DFT results

[GGA-PBE] O6 Si2 Sn1 [C222], under uniaxial strain of +1% in the [010] direction: theoretical band gap Eg = 3.33 eV
[WC] PbBi [Pm-3m] (remark: doubtful: it includes the strain energy of another functional's geometry): ΔE (vs. P4/mmm phase) = 2.91 meV/atom